{"formula": "Cd5Se3Te2", "sg": "Imm2", "case": "-1.6% biaxial strain in the (010) plane", "xc": "HSE06", "maximum first-shell Cd–neighbour separation r_max [angstrom]": 2.830, "out-of-plane strain ε_⊥ for the (010) orientation [%]": 1.521}
{"formula": "ordered Cd₀.₂Hg₀.₆Zn₀.₂Se", "sg": "Imm2, no. 44", "case": "at 2 GPa", "xc": "r2SCAN", "maximum first-shell Cd–neighbour separation r_max [angstrom]": 2.617, "volume change [%]": -3.414}
{"formula": "CdZn7Se2Te6", "sg": "Pmm2", "case": "+1.6% biaxial strain in the (010) plane", "xc": "r2SCAN", "maximum first-shell Cd–neighbour separation r_max [angstrom]": 2.801, "out-of-plane strain ε_⊥ for the (010) orientation [%]": -1.092}
{"formula": "CsAuCdSe2", "sg": "Cmme", "case": "-0.75% biaxial strain in the (001) plane", "xc": "r2SCAN", "maximum first-shell Cd–neighbour separation r_max [angstrom]": 2.701, "out-of-plane strain ε_⊥ for the (001) orientation [%]": 0.796}
{"formula": "orthorhombic CdP₂", "case": "-0.5% uniaxial strain along [010]", "xc": "r2SCAN", "maximum first-shell Cd–neighbour separation r_max [angstrom]": 2.612, "⟨ε_⊥⟩ [%]": 0.163}
{"formula": "ordered Cd₀.₅Zn₀.₅Se₀.₅Te₀.₅", "sg": "Pmm2, no. 25", "case": "+2% biaxial strain in the (001) plane", "xc": "r2SCAN", "maximum first-shell Cd–neighbour separation r_max [angstrom]": 2.809, "out-of-plane strain ε_⊥ for the (001) orientation [%]": -2.570}
{"formula": "PbCdSn₂Se₄", "sg": "P2/m, no. 10", "case": "+1.6% biaxial strain in the (001) plane", "xc": "r2SCAN", "maximum first-shell Cd–neighbour separation r_max [angstrom]": 2.945, "out-of-plane strain ε_⊥ for the (001) orientation [%]": -1.720}
{"formula": "BeCdSe₂", "sg": "Cm, no. 8", "case": "-1.5% biaxial strain in the (010) plane", "xc": "r2SCAN", "maximum first-shell Cd–neighbour separation r_max [angstrom]": 2.623, "out-of-plane strain ε_⊥ for the (010) orientation [%]": 1.243}
{"formula": "Ca₂Cd₃Se₄Te", "sg": "Cm, no. 8", "case": "+2.25% uniaxial strain along [100]", "xc": "HSE06", "maximum first-shell Cd–neighbour separation r_max [angstrom]": 3.120, "⟨ε_⊥⟩ [%]": -0.598}
{"formula": "Mg₂Cd₂Hg₂TeS₅", "sg": "C2, no. 5", "case": "+1.5% uniaxial strain along [010]", "xc": "HSE06", "maximum first-shell Cd–neighbour separation r_max [angstrom]": 2.579, "⟨ε_⊥⟩ [%]": -0.599}